With r2SCAN+rVV10, we obtain for Mn substituting for Cr in CuAlCr4S8 [I-4m2] (1 in 8) (remark: doubtful: it includes the strain energy of another functional's geometry) a substitution energy of 0.99 eV. With DFT (r2SCAN), we obtain for Fe at the Ga position (Fe(Ga)) in zinc-blende GaAs [F-43m, cubic] (sublattice concentration 1/16) a substitution energy of 1.63 eV. With DFT-PBE, we obtain for C at the N position (C(N)) (site 3 of 4) in GeSi2N4 [R3m, rhombohedral] (sublattice concentration 1/16) (remark: doubtful) a substitution energy of 3.42 eV. Calculations on Bi at the Zn position (Bi(Zn)) in Li2ZnSnSe4 [I-4, tetragonal] (sublattice concentration 1/4) with MACE-MPA-0 (machine-learned potential) yield a substitution energy of 1.43 eV. Calculations on As at the O position (As(O)) (next to 2 Ti) in Ba3TaTi2O9 [P-3m1, trigonal] (sublattice concentration 1/18) with DFT-PBE yield a substitution energy of 6.92 eV. Calculations on N substituting for O (4-fold site) in Na4SeSO8 [F222] (1 in 16) with r2SCAN+D3(BJ)-ATM (remark: doubtful: it includes the strain energy of another functional's geometry) yield a substitution energy of 4.81 eV. With DFT (LDA), we obtain for Al at the Ga position (Al(Ga)) (site 5 of 6) in Ga3As2Bi [P1, triclinic] (sublattice concentration 1/12) (remark: doubtful: it includes the strain energy of another functional's geometry) a substitution energy of -0.16 eV. With PET-OMat-S (machine-learned potential), we obtain for Cl at the S position (Cl(S)) in SbSBr [Pnma, orthorhombic] (sublattice concentration 1/8) (remark: doubtful: it includes the strain energy of another functional's geometry) a substitution energy of -0.09 eV.